Calculations on intermetallic Rb2LiBi (space group Cmcm, orthorhombic) with r2SCAN+rVV10 yield a formation enthalpy of -0.5 eV/atom. Calculations on La2O2Te (space group I4/mmm, tetragonal) with an optimally tuned hybrid with spin-orbit coupling yield a computed energy gap of 3.0 eV.